Calculated properties

According to HISS, a sheet of PbSnSSe (space group Pm) (2 layers) has a calculated smallest valence-to-conduction band gap at the same k-point of 0.776 eV.

According to LAK, RbGaF3 (space group P-1) has a calculated smallest valence-to-conduction band gap at the same k-point of 5.498 eV.

According to HSE06, the (010) surface plane of SnGe3Se3Te (space group Cm, No. 8) (6.1 Å film) has a calculated smallest valence-to-conduction band gap at the same k-point of 1.432 eV.

At the HISS level, the (11-20) surface plane of magnesium titanium nitride (MgTiN2) (space group R-3m, No. 166) (13.5 Å film) shows a calculated smallest valence-to-conduction band gap at the same k-point of 2.145 eV.

According to r²SCAN, the (100) surface plane of YCuOSe (space group P4/nmm, No. 129) (3.8 Å film) has a calculated smallest valence-to-conduction band gap at the same k-point of 1.281 eV. In experiments on bulk YCuOSe (P4/nmm), the optical gap is 2.58 eV (polycrystal, bulk sample).

At the HSEsol level, the (10-10) surface plane of CaAgBi intermetallic (space group P63mc, No. 186) (4.2 Å film) shows a calculated smallest valence-to-conduction band gap at the same k-point of 0.906 eV.

At the HSE12 level, the (100) surface plane of barium silver indium phosphide (BaAgInP2) (space group C2/m, No. 12) (12.9 Å film) shows a calculated smallest valence-to-conduction band gap at the same k-point of 1.200 eV.

At the HSE06 level, PbGeTeO6 (space group P312) shows a calculated smallest valence-to-conduction band gap at the same k-point of 4.017 eV and a hole effective mass mh* harmonically averaged over directions of 0.606 m0.